{"formula": "ordered K0.5Li1.5S", "sg": "P4/nmm, #129", "xc": "G₀W₀@r2SCAN, before the exciton", "calculated band gap by G0W0, before the exciton [eV]": 5.65}
{"formula": "BeCaF4", "sg": "I41/a, #88", "xc": "G₀W₀@r2SCAN, before the exciton", "calculated band gap by G0W0, before the exciton [eV]": 13.07}
{"formula": "ScRbO2", "sg": "R-3m, #166", "xc": "G₀W₀@r2SCAN, before the exciton", "calculated band gap by G0W0, before the exciton [eV]": 5.77}
{"formula": "H2SiO2", "sg": "P4332, #212", "xc": "G₀W₀@r2SCAN, before the exciton", "calculated band gap by G0W0, before the exciton [eV]": 11.00}